Compound  Symmetry  Method  Result  experiment
orthorhombic NbMoC  Fdd2  r²SCAN  density ρ 8.46 g/cm^3; E_hull (compound itself excluded from the hull) 85 meV/atom; cohesive energy per atom 6.92 eV per atom; N(EF) 0.46 per eV per atom  -
monoclinic CaLaCrMoO6  Pc  r²SCAN+U  density ρ 5.87 g/cm^3; E_hull (compound itself excluded from the hull) 19 meV/atom  -
antiperovskite Er3TlC  Pm-3m  r²SCAN  density ρ 10.56 g/cm^3; E_hull (compound itself excluded from the hull) -164 meV/atom; N(EF) 0.05 per eV per atom  -
CrB-type niobium monoboride  Cmcm  r²SCAN  density ρ 7.54 g/cm^3; E_hull (compound itself excluded from the hull) -49 meV/atom; cohesive energy per atom 7.14 eV per atom; N(EF) 0.23 per eV per atom  density = 7.6 g/cm³ (orthorhombic, theoretical density)
Ta6CN  P-31c  r²SCAN  density ρ 15.47 g/cm^3; E_hull (compound itself excluded from the hull) 108 meV/atom; cohesive energy per atom 8.07 eV per atom; N(EF) 0.79 per eV per atom  -
tetragonal CuGa3P2Se2  P-4m2  r²SCAN  density ρ 4.87 g/cm^3; E_hull (compound itself excluded from the hull) 8 meV/atom; cohesive energy per atom 3.57 eV per atom  -
Hg4Te3S  P-4m2  HSE  density ρ 7.69 g/cm^3; E_hull (compound itself excluded from the hull) 23 meV/atom  -
Mg(SCN)2  C2/m  r²SCAN  density ρ 1.81 g/cm^3; E_hull (compound itself excluded from the hull) 186 meV/atom; cohesive energy per atom 4.93 eV per atom  -